Calculated properties

crystal & space group & case & method & remark & result \\
\hline
Zr$_2$TiN(100) slab & Immm, no. 71 & 6.6 Å film & r2SCAN meta-GGA & - & surface energy σ 2.37 J m-2 \\
RbLiPdF$_6$ & P312, no. 149 & - & DFT-LDA & - & mean clamped-ion dielectric constant 2.276; long-wavelength refractive index n$_∞$ averaged over polarisation directions 1.509; birefringence (n$_e$ − n$_o$) -0.056 \\
L12 CrPd$_3$ & - & neutral hydrogen interstitial (H$_{\mathrm{i}}$), 32-atom cell, Cr-rich & SOGGA & doubtful: it includes the strain energy of another functional's geometry & defect formation energy -0.25 eV \\
In$_3$Ga$_5$P$_2$As$_6$ & Cm, no. 8 & selenium-for-arsenic substitution (Se$_{\mathrm{As}}$) (site 2 of 6), 1 in 18 & BEEF-vdW & - & calculated HOMO-LUMO gap 0.000 eV \\
Hf$_2$VCN$_2$(11$\bar{2}$0) slab & P3m1, no. 156 & 6.3 Å film & GGA-PBEsol & - & surface energy σ 3.04 J m-2 \\
Co$_5$Pd$_4$Ni$_3$ & Cm, no. 8 & neutral cobalt vacancy (V$_{\mathrm{Co}}$) (next to 6 Co, 5 Ni and 1 Pd), 36-atom cell & GGA-PBEsol & - & D(E) averaged from about 0.4 eV below to about 0.4 eV above E$_F$ 1.164 states/eV per atom; spin polarization around the Fermi energy -68.06 %; net spin magnetization integrated over the cell 35.72 Bohr magnetons; maximum local spin moment 1.970 Bohr magnetons \\
La4AlIn3Se8 & Cm & - & PET-OMat-S (machine-learned potential) & - & v$_t$ (polycrystal) 2.205 km/s; θ$_D$ from elastic constants 244.7 K \\
CaZrF$_6$ (calcium hexafluorozirconate) & Cmme, no. 67 & neutral calcium on the zirconium site (Ca$_{\mathrm{Zr}}$), 32-atom cell, from the pure elements & WC & doubtful: it includes the strain energy of another functional's geometry & defect formation energy 8.56 eV \\
Ti$_6$In$_2$N & Fm$\bar{3}$m, no. 225 & - & vdW-DF-cx & - & calculated E$_g$ 0.00 eV \\
Ca$_3$Pd$_2$Au(010) slab & Cmmm, no. 65 & 14.8 Å film & r2SCAN+SOC & doubtful & D(E) averaged from about 0.2 eV below to about 0.2 eV above E$_F$ 0.369 states/eV per atom \\
Y$_3$Zn$_2$Ga & - & film with its surfaces parallel to the (110) planes, about 8 Å thick, with Sn for the outermost Ga & GGA-PBEsol & - & D(E) averaged from about 0.2 eV below to about 0.2 eV above E$_F$ 0.824 states/eV per atom \\
TaPd$_3$(100) slab & Pmmn, no. 59 & 9.1 Å film & HSE06 hybrid DFT & - & calculated E$_g$ 0.00 eV \\
CaNiGa$_4$(001) slab & Pmma, no. 51 & 20.5 Å film & GGA-PBEsol & - & surface energy σ 0.76 J m-2 \\
In$_8$PCAs$_6$ & Amm2, no. 38 & far pair & r2SCAN meta-GGA & doubtful: the reference from which the result counts may be unsound & defect–defect interaction energy (negative if attractive) -0.010 eV \\
TiPt$_3$ & - & film with its surfaces parallel to the (100) planes, about 8 Å thick & v2-sregTM & - & D(E) averaged from about 0.2 eV below to about 0.2 eV above E$_F$ 0.844 states/eV per atom \\
SrHfIr2Al & I-4m2 & - & GGA-PBEsol & - & atomic volume 20.4 Å³/atom \\
SnGe$_4$S$_3$Te$_2$(11$\bar{2}$0) slab & R3m, no. 160 & 8.1 Å film & GGA-PBEsol & - & ionization potential 4.82 eV \\
Cs$_4$AsI & R$\bar{3}$m, no. 166 & neutral arsenic vacancy (V$_{\mathrm{As}}$), 24-atom cell & r2SCAN meta-GGA & - & average nearest-neighbor outward relaxation at the defect site 0.210 Å; maximum change in position of a host atom 0.229 Å \\
SrAgCu$_2$Sb$_2$(10$\bar{1}$0) slab & P$\bar{3}$m1, no. 164 & 15.2 Å film & SOGGA & doubtful: it includes the strain energy of another functional's geometry & surface energy σ 0.90 J m-2 \\
IrIn$_6$Se$_2$S & P1, no. 1 & - & SevenNet-l3i5 (machine-learned potential) & - & arithmetic mean of the Voigt and Reuss shear moduli 8.77 GPa; isotropic Young's modulus in the Voigt–Reuss–Hill (VRH) scheme 23.94 GPa; VRH Poisson's ratio 0.364 \\
TaVWSi6 & Fmm2 & (110) surface, 7.9 Å film & DFT-LDA & - & D(E) averaged from about 0.2 eV below to about 0.2 eV above E$_F$ 0.490 states/eV per atom \\
CaNi2O5 & Pmmn & - & PET-OMat-S (machine-learned potential) & - & bulk elastic modulus 68 GPa \\
RbMnO$_6$I & P312, no. 149 & - & r2SCAN-L & - & maximum local spin moment 2.668 Bohr magnetons \\
Ta$_2$MoGe$_2$Si$_4$(001) slab & C2, no. 5 & 19.8 Å film & HISS+SOC & - & calculated E$_g$ 0.00 eV \\
Hf$_2$Nb$_2$Zn(110) slab & I4/mmm, no. 139 & 7.0 Å film & r2SCAN meta-GGA & - & average nearest-neighbor distance ⟨d$_{NN}$⟩ 2.805 Å; height difference between the highest and lowest nuclei in the film 4.729 Å; minimum atomic pair distance r$_{min}$ 2.718 Å \\
double perovskite NaLa$_2$RuO$_6$ & - & barium-for-lanthanum substitution (Ba$_{\mathrm{La}}$), 1 in 8 & r2SCAN meta-GGA & not the ground state & net spin magnetization integrated over the cell 11 Bohr magnetons; maximum local spin moment 1.681 Bohr magnetons \\
δ-Pd$_2$Al$_3$ & - & lutetium-for-palladium substitution (Lu$_{\mathrm{Pd}}$), 1 in 12 & SOGGA & - & D(E) averaged from about 0.4 eV below to about 0.4 eV above E$_F$ 0.246 states/eV per atom \\
BiAs$_3$Se$_3$O$_4$ & Amm2, no. 38 & - & PBEsol+D3(BJ) & - & D(E) averaged from about 0.4 eV below to about 0.4 eV above E$_F$ 0.068 states/eV per atom \\
AlB$_2$ (aluminum diboride) & P6/mmm, no. 191 & (10$\bar{1}$1) face, 18.3 Å film & SevenNet-l3i5 (machine-learned potential) & - & surface energy σ 1.28 J m-2 \\
Ca$_4$HfNb$_3$N$_8$ & R$\bar{3}$m, no. 166 & neutral nitrogen vacancy (V$_{\mathrm{N}}$) (next to 3 Ca and 3 Nb), 32-atom cell, from the pure elements & r2SCAN meta-GGA & - & defect formation energy 3.42 eV \\
Sc$_6$Rh$_5$Ge & Immm, no. 71 & - & r2SCAN+rVV10 & - & formation energy from the elements -1.00 eV per atom \\
hexagonal lithium peroxide & P6$_3$/mmc, no. 194 & beryllium-for-lithium substitution (Be$_{\mathrm{Li}}$) (site 2 of 2), 1 in 16 & DSH & - & calculated HOMO-LUMO gap 5.416 eV; net spin magnetization integrated over the cell 1 Bohr magnetons; maximum local spin moment 0.471 Bohr magnetons \\